First-principles data

[HSE06 on r²SCAN geometries] amorphous Ga-Zn oxide (Ga:Zn = 5:1), H atom (neighbours Zn at 1.67 Å (which has 3 O), Ga at 1.78 Å (4 O); nearest O at 2.37 and 2.56 Å) at an O vacancy holding one H (charge -1; as H on metal; the missing O was bonded to 2 Ga and 1 Zn; nearest metals Ga at 1.4 Å, Ga at 1.8 Å, Zn at 2.8 Å, Ga at 3.2 Å and Ga at 3.3 Å) (remark: such values missed their lab check, which had only other elements; a learned potential made the glass; metals trap two of the electrons; the sign means little, as η is near 1): ²H QCC (C_Q) = 0.043 MHz, η_Q = 0.98